formula & symmetry & system & functional & result \\
\hline
LiAsO$_{3}$ (lithium metaarsenate) & No. 62 & - & DFT (r2SCAN) & net magnetization 0.00 μB per atom \\
Cs2AgLuI6 & Fm-3m & - & r²SCAN+rVV10 & net magnetization 0.00 μB per atom \\
Sc$_{2}$CuZn$_{3}$ & No. 166 & - & DFT (r2SCAN) & formation enthalpy -0.36 eV atom⁻¹ \\
NaVWO$_{6}$ & No. 8 & start: r²SCAN & GW (G0W0 from r²SCAN) & calculated band gap 5.13 eV \\
Ag$_{5}$VS$_{4}$Cl$_{2}$ & No. 38 & - & r²SCAN+rVV10 & net magnetization 0.00 μB per atom \\
ZnBe$_{2}$S$_{3}$ & No. 31 & carriers: holes & PBEsol, with HSE06's band energies & full-matrix-element hole mobility along the axis where it is largest 160 cm2/V·s; weighted hole mobility μ(m*$_{DOS}$/m$_{e}$)^(3/2) 110 cm2/V·s; hole transport relaxation time τ$_{h}$ 26 fs; magnitude of the Seebeck coefficient at a hole concentration of 10¹⁸ cm⁻³ in that model 460 uV/K; acoustic-phonon contribution to the hole resistivity, to the nearest 5% 5 %; HSE06 valence-band density-of-states mass 1.36 m₀ \\
CsV2SbO8 & P21/c & - & DFT (r2SCAN) & formation enthalpy -2.26 eV atom⁻¹ \\
Ra2SrBr6 & P-62m & - & r²SCAN+rVV10 & net magnetization 0.00 μB per atom \\